{"compound": "tetragonal Y2Ir3PtSi4", "space_group": "P-4m2, No. 115", "method": "DFT (r2SCAN)", "incompressibility [GPa]": 188}
{"compound": "tetragonal Y4GeS3", "space_group": "I4/mmm, No. 139", "method": "DFT (r2SCAN)", "incompressibility [GPa]": 89}
{"compound": "monoclinic Rh6Ir2Pt", "space_group": "C2/m, No. 12", "method": "DFT (r2SCAN)", "incompressibility [GPa]": 302}
{"compound": "C17H20F2N4O3S", "space_group": "P1", "method": "r²SCAN+rVV10", "incompressibility [GPa]": 15}